Re2Y2C3 (C2/m, monoclinic)
functional: DFT (r2SCAN)
energy of formation: -0.43 eV/atom

SnTh2Po (R3m, rhombohedral)
functional: DFT (r2SCAN)
net moment: 0.00 μB/atom

HfRb2P2 (Ibam, orthorhombic)
functional: DFT (r2SCAN)
volume: 34.2 Å³/atom

CaB2C2 (I4/mcm, tetragonal)
functional: hybrid DFT (HSE06)
calculated band gap: 1.01 eV

PdCa2 (Pnma, orthorhombic), wavelength: 300, thickness: 10
functional: r2SCAN, from the optical spectrum
plasma energy of the free electrons: 2.95 eV

Ir4Os3Co2C (P-3m1, trigonal)
functional: DFT-PBEsol
density: 19.68 g/cm³
states at Fermi level: 0.81 per eV per atom

Pt2TeCl2 (Ibam, orthorhombic)
functional: DFT-PBE
net moment: 0.00 μB/atom

Mo2SbS2 (P21/m, monoclinic)
functional: symmetry alone (an inversion centre)
mean spin splitting at the Fermi level in r2SCAN: 0.000 meV

BeB2Se4 (Pc, monoclinic)
functional: DFT (r2SCAN)
net moment: 0.00 μB/atom

BaK3HTe2 (I4mm, tetragonal)
functional: DFT (r2SCAN)
density: 3.49 g/cm³
energy above competing phases: 8 meV/atom
cohesive energy: 2.86 eV/atom

Zn11Y3 (Immm, orthorhombic)
functional: DFT (r2SCAN)
calculated band gap: 0.00 eV

Cs4Rb2(O2)3 (Immm)
functional: the Bethe-Salpeter equation (on r2SCAN's bands)
binding energy of the lowest singlet exciton by the Bethe-Salpeter equation: 1.121 eV
height of the first bright exciton above the lowest singlet: 137 meV
total oscillator strength of the first bright exciton: 0.15 per nm³
best-polarised oscillator strength of the first bright exciton: 0.4 per nm³
height of the lowest singlet exciton above the lowest triplet: 756.1 meV